Simulation summary

Calculations on Cs4FeSe4 (P42/nmc) with r2SCAN+rVV10 yield a hole mass (in the ab plane) of 1.7 m_e and a hole mass (along c) of 6.0 m_e. Calculations on RbTl2WF6 (C2/m) with r2SCAN+U yield a hole mass (at 12° from the normal to the ab plane) of 10 m_e and a hole mass (along b) of 28 m_e. Calculations on AlPO4 (P21) with r²SCAN yield a hole mass (along b) of 1.6 m_e and a hole mass (along a) of 3.8 m_e. With r²SCAN, we obtain for SrRuO3 (Cm) a hole mass (along b) of 0.95 m_e, a hole mass (at 11° from the normal to the ab plane) of 3.6 m_e and a hole mass (at 11° from a) of 5.1 m_e. With r2SCAN+rVV10, we obtain for NaHAt (P-1) a hole mass (at 19° from [01−1]) of 0.56 m_e, a hole mass (at 12° from the normal to the bc plane) of 2.2 m_e and a hole mass (at 25° from [011]) of 2.8 m_e. Calculations on C14H12CuN8S2 (C2/c) with r2SCAN+rVV10 yield a hole mass (along b) of 6.8 m_e and a hole mass (at 5° from c) of 11 m_e. With r2SCAN+rVV10, we obtain for C6H12Cl2MnN4O2 (P21/c) a hole mass (along a) of 18 m_e. With r²SCAN, we obtain for KMg(NH)(NH2) (Pnma) a hole mass (along b) of 0.65 m_e and a hole mass (along c) of 48 m_e. Calculations on C7H6BNO2 (Fdd2) with r2SCAN+rVV10 yield a hole mass (along c) of 26 m_e and a hole mass (along a) of 44 m_e. With r2SCAN+rVV10, we obtain for Cs2VTe2Se (C2/m) a hole mass (along b) of 3.2 m_e and a hole mass (at 2° from c) of 24 m_e. With r2SCAN+rVV10, we obtain for Rb2MgThTe4 (P2/m) a hole mass (along a) of 0.41 m_e, a hole mass (along b) of 2.3 m_e and a hole mass (normal to the ab plane) of 3.8 m_e. Calculations on NaPb2BiCl8 (P2/m) with r2SCAN+rVV10 yield a hole mass (at 20° from [10−1]) of 0.88 m_e, a hole mass (along b) of 1.1 m_e and a hole mass (at 22° from [101]) of 1.8 m_e.